DFT results

When (cyclopentadienyl)tris(dimethylamido)hafnium adsorbed on a full inhibitor layer of bis(dimethylamino)dimethylsilane (bound by SiMe2(NMe2)2 → SiC4H12N* + C2H6N*; 1.3 per nm²) on clean (110) surface of tungsten (supercell area of 1.48 nm²) is calculated with r2SCAN+rVV10, the interatomic distance of the closest molecule–inhibitor hydrogen–hydrogen pair is 2.13 angstrom, the height of the precursor Hf atom above the topmost heavy atom of the undisturbed layer is 3.3 angstrom and the net charge of the adsorbed molecule by Bader charge analysis is -0.01 e.